[r2SCAN] (10-1)-oriented Re1 Zr8 surface (C2/m): specific surface energy = 1.64 J m-2
[r2SCAN] (100)-oriented B1 In2 La6 surface (Fm-3m): specific surface energy = 0.79 J m-2
[r2SCAN] (102)-oriented C1 Cr2 surface (Pbcn): specific surface energy = 2.45 J m-2
[r2SCAN] (301)-oriented Al1 Mg1 P3 Si1 surface (C2221): specific surface energy = 0.98 J m-2
[r2SCAN+D4] (BF3)(SeOF2)(CF4)2 (P1), (001) surface: specific surface energy = 0.08 J m-2
[r2SCAN] (110)-oriented In3 Pd3 Pt2 surface (Cmmm): specific surface energy = 1.30 J m-2
[r2SCAN] InAl11O17 (P63/mmc), (0001) surface: specific surface energy = 1.09 J m-2
[r2SCAN] (213)-oriented Al2 Be1 Ge1 N4 surface (I-42m) (remark: may be polar): specific surface energy = 3.05 J m-2
[r2SCAN+rVV10] MgCd3Sb8 (C222), (100) surface (remark: may be polar): specific surface energy = 0.64 J m-2
[r2SCAN] (10-12)-oriented Cr1 N2 surface (P63/mmc), nonmagnetic calculation: specific surface energy = 2.67 J m-2
[r2SCAN] (0001)-oriented Bi2 Cs4 Mg1 surface (R-3m): specific surface energy = 0.11 J m-2
[r2SCAN] TiAl5 (P2/m), (011) surface: specific surface energy = 1.37 J m-2
[r2SCAN+rVV10] (10-12)-oriented F3 N1 surface (P-3): specific surface energy = 0.06 J m-2
[r2SCAN] (001)-oriented orthorhombic LaGaO3 surface: specific surface energy = 1.35 J m-2
[r2SCAN+rVV10] (110)-oriented O1 S1 Ti1 surface (I4/m): specific surface energy = 0.64 J m-2
[r2SCAN+rVV10] (100)-oriented Ba3 Ge1 O1 surface (Pm-3m): specific surface energy = 0.71 J m-2